Computed values

LiCu$_2$Au (I-4m2, #119), +2.4% biaxial strain in the (110) plane, other dimensions held by r²SCAN → N(E) within ~0.2 eV of E$_F$ 0.258 states/eV per atom, mean magnitude of the group velocity on the Fermi surface 10.12 10⁵ m/s, strain-induced change in total energy 11.28 meV atom⁻¹, mean in-plane stress σ$_∥$ (positive = tensile) 5.340 GPa
Al$_2$NiMn (P4/mmm, #123) by SCAN → N(E) within ~0.2 eV of E$_F$ 0.452 states/eV per atom, mean magnitude of the group velocity on the Fermi surface 4.998 10⁵ m/s, DOS spin polarization near E$_F$ 7.62 %, maximum site-projected spin moment 2.994 μB
Ni$_2$Fe$_3$ (P-3m1, #164) by GGA-PBEsol → N(E) within ~0.2 eV of E$_F$ 1.022 states/eV per atom, DOS spin polarization near E$_F$ -79.40 %, maximum site-projected spin moment 2.751 μB, magnetocrystalline anisotropy energy (MAE, easy axis positive) -0.020 meV atom⁻¹, K$_u$ -0.264 MJ/m³, orbital part of the moment on the most strongly magnetic element 0.062 μB [expt.: Fe0.6Ni0.4 (alloy, Fm-3m): ordered moment = 2.44 μB (polycrystal, for Fe, 298 K, disordered, neutron scattering); Ni0.4Fe0.6 (alloy, Fm-3m): magnetic anisotropy constant = 0.001 MJ/m³ (single crystal, 298 K, nominal composition)]
PtCo$_3$Fe (P2$_1$/m, #11), +0.75% biaxial strain in the (001) plane by HSE → N(E) within ~0.2 eV of E$_F$ 0.286 states/eV per atom, DOS spin polarization near E$_F$ -36.96 %, maximum site-projected spin moment 3.402 μB
TaNb3Mo3Al (R3) by HSE → N(E) within ~0.2 eV of E$_F$ 0.467 states/eV per atom
CuCoAgTi (Pmmm, #47), on the lattice of TiRhCoCu by GGA-PBEsol → N(E) within ~0.2 eV of E$_F$ 1.073 states/eV per atom, mean magnitude of the group velocity on the Fermi surface 2.018 10⁵ m/s, maximum site-projected spin moment 0.000 μB
hcp magnesium (P6$_3$/mmc, #194) by TPSS (remark: doubtful) → N(E) within ~0.2 eV of E$_F$ 0.375 states/eV per atom
Cu$_3$SbSe$_4$ (I-42m, #121), +2% uniaxial strain along [001] by HSE → N(E) within ~0.2 eV of E$_F$ 0.061 states/eV per atom
PtTbP (F-43m, #216) by LDA (VWN) → N(E) within ~0.2 eV of E$_F$ 3.233 states/eV per atom, mean magnitude of the group velocity on the Fermi surface 0.290 10⁵ m/s, DOS spin polarization near E$_F$ -99.37 %, maximum site-projected spin moment 5.939 μB
B1 yttrium arsenide by HSE → N(E) within ~0.2 eV of E$_F$ 0.059 states/eV per atom
MnFeO$_3$ (P2$_1$/m, #11) by GGA-PBEsol → N(E) within ~0.2 eV of E$_F$ 0.367 states/eV per atom, DOS spin polarization near E$_F$ -98.43 %, maximum site-projected spin moment 3.574 μB
γ-zirconium monohydride, +1.6% biaxial strain in the (001) plane, other dimensions held by LDA (remark: doubtful) → N(E) within ~0.2 eV of E$_F$ 0.562 states/eV per atom, mean magnitude of the group velocity on the Fermi surface 3.136 10⁵ m/s
SnW$_2$Ta (Ama2, #40) by N12 → N(E) within ~0.2 eV of E$_F$ 0.456 states/eV per atom
Zr$_3$Sb$_4$ (I4/mmm, #139) by vdW-DF2 → N(E) within ~0.2 eV of E$_F$ 0.499 states/eV per atom
Cu$_5$AgNi (R3m, #160) by r2SCAN+rVV10 → N(E) within ~0.2 eV of E$_F$ 0.423 states/eV per atom
Al$_3$Fe$_5$ (Im-3m, #229), +2% biaxial strain in the (001) plane by r²SCAN → N(E) within ~0.2 eV of E$_F$ 0.718 states/eV per atom, DOS spin polarization near E$_F$ -44.33 %, maximum site-projected spin moment 2.719 μB
B$_4$N$_2$PSb (Cm, #8) by HSE → N(E) within ~0.2 eV of E$_F$ 0.098 states/eV per atom
rock-salt tantalum carbide (Fm-3m, #225), -2.4% biaxial strain in the (111) plane by GW (G0W0@PBEsol) → N(E) within ~0.2 eV of E$_F$ 0.283 states/eV per atom, mean magnitude of the group velocity on the Fermi surface 10.44 10⁵ m/s
Zn$_3$Ag$_7$ (C2/m, #12), -3% biaxial strain in the (001) plane by SOGGA11 → N(E) within ~0.2 eV of E$_F$ 0.250 states/eV per atom
Zn$_2$ZrHf$_5$O$_2$ (Amm2, #38), at 4 GPa by HSE → N(E) within ~0.2 eV of E$_F$ 0.385 states/eV per atom
IrFeYSi$_2$ (I-4m2, #119), -2% biaxial strain in the (001) plane by HSE → N(E) within ~0.2 eV of E$_F$ 0.294 states/eV per atom, strain-induced change in total energy 14.51 meV atom⁻¹, mean in-plane stress σ$_∥$ (positive = tensile) -7.631 GPa
Ru$_5$Nb$_3$Ti$_2$ (P4/mmm, #123), at 2.5 GPa by GGA-PBEsol → N(E) within ~0.2 eV of E$_F$ 0.903 states/eV per atom
CoNi2Ge4 (C2/m), on the lattice of CoPt2Ge4 by optPBE-vdW → N(E) within ~0.2 eV of E$_F$ 0.488 states/eV per atom
V$_5$TiC$_4$ (P4/m, #83) by HSE → N(E) within ~0.2 eV of E$_F$ 0.360 states/eV per atom